rev-vdW-DF2 gives N(CH3)2 elimination from surface-bound Mo(N(CH3)2)4, giving adsorbed Mo(N(CH3)2)3 and adsorbed N(CH3)2, on Mo(110) with 14.3 Zn atoms/nm² preadsorbed (A = 1.75 nm²) (remark: DFT didn't follow the whole path) a stretched Mo-N bond length in the TS geometry (bond breaking) of 2.95 Å, a TS imaginary mode frequency with a frozen slab (absolute value) of 51 cm⁻¹, a q_Bader(ads) at the TS of -0.46 e and a zero-point energy correction to the forward activation energy of 0.01 eV.